the aqueous equilibrium [Ni(C3H4N2)2(H2O)4]²⁺ ⇌ [Ni(C3H4N2)2(OH)(H2O)3]⁺ + H⁺, ligand, in any protonation state: pyrazole by ωB97M-V/C-PCM//B3LYP-D4 with no outer waters and a literature proton hydration energy (remark: the same calculation in ωB97M-V/SMD missed its lab check) => pKa at 25 °C 5.6
amorphous mixed oxide of indium, gallium and zinc in the atomic proportions 4:1:1, In atom (bonded to 5 O at 2.03 to 2.47 Å), defect-free, quenched sample 6 by LAK on r2SCAN geometries (remark: such values missed their lab check, which had only other elements; a learned potential made the glass) => quadrupole coupling C_Q of ¹¹⁵In -397 MHz
an intermediate of the gas-phase ligand exchange Co(acac)2 + AlH(CH3)2 → CoH(acac) + Al(acac)(CH3)2, quartet, with both the old and the new bonds; acac: acetylacetonate by ωB97X-D3(BJ) => entropy at 298 K and 1 bar relative to the separated reactants -168.3 J/(mol K), Co-Al distance (additional bond between the two reactants) 2.75 Å, Co-Al Mayer bond order (additional bond between the two reactants) 0.23, total Hirshfeld charge on the first reactant's atoms 0.11 e, net spin population on the first reactant's atoms 2.92
clean β-Si$_{3}$N$_{4}$(0001) slab, N atom (in H6NSi3; bonded to 3 Si) of reacted trisilylamine (split into H6NSi3 (on N and Si) and 3 × H (on Si)), coverage 0.67 per nm² by PBEsol ΔSCF on r2SCAN+rVV10 geometries (remark: not checked against measurements; the surface is metastable, as it has a lower form; other products may be lower) => core-level N 1s binding-energy shift (relative to N bonded to 3 Si in gaseous SiH3(NSi2H6)) 0.16 eV
breaking of the Si-N bond of Si(OSiH$_{3}$)(NH$_{2}$)$_{2}$-NHSiH$_{3}$ by a pair of HF in water (silicon oxynitride cluster model), 3 further explicit waters, etchant at 1 mol/L, its parts already together, associative path by ωB97M-V/SMD//B3LYP-D4 (remark: this method missed its lab check) => electronic energy of the third intermediate relative to the separated reactants (adduct) -155.6 kJ/mol, electronic energy of the fourth transition state relative to the separated reactants (2 H transfers) -118.3 kJ/mol, electronic energy of the fourth intermediate relative to the separated reactants (adduct) -153.0 kJ/mol, electronic energy of the fifth transition state relative to the separated reactants (2 H transfers) -131.4 kJ/mol, electronic energy of the fifth intermediate relative to the separated reactants (adduct) -186.0 kJ/mol, electronic energy of the sixth transition state relative to the separated reactants (Si-N breaks) -158.8 kJ/mol
low quartz (O$_{2}$Si), complex formed by an interstitial Li atom and a substitutional N impurity at the O site, net spin 1 μB at charge +1 and 0 μB at charge 0 by r2SCAN (remark: such energies were too low in their lab check) => vertical emission energy if radiative (electron capture at charge +1) 3.76 eV, vertical photoionization energy (electron release from charge 0) 6.29 eV, vertical emission energy if radiative (hole capture at charge 0) 0.32 eV, vertical photoionization energy (hole release from charge +1) 2.85 eV
amorphous mixed oxide of indium, gallium and zinc in the atomic proportions 5:1:3, O atom (bonded to 3 In and 1 Zn; 3.61 Å from the defect) at an O vacancy (charge +2; the missing O was bonded to 2 In and 2 Zn; nearest metals In at 2.3 Å, In at 2.5 Å, Zn at 2.5 Å, Zn at 2.7 Å and Zn at 2.8 Å) by r2SCAN (remark: not checked against measurements; a learned potential made the glass; includes a lasting rearrangement of the glass; without the cell's charged background, about 0.2 eV higher per unit of positive charge; with the core hole its sign may differ) => initial-state O 1s binding-energy shift (relative to its element's mean in the defect-free film) 0.27 eV, initial-state O 1s binding-energy shift (relative to the same atom without the defect) 0.20 eV
Ti substituting for Si at the coincidence interface of tetragonal WSi2(110) with N-terminated TiN(111), substituting for Si 1.4 Å from the interface plane, one solute atom per 0.71 nm², matched at 4:9 surface cells, rotated by 0.2°, TiN strained by 1.2% and 0.4% by r2SCAN (remark: not checked against measurements; an idealized interface, with no sites tried inside the TiN) => segregation energy from a substitutional site in bulk WSi2 (negative if bound) -2.39 eV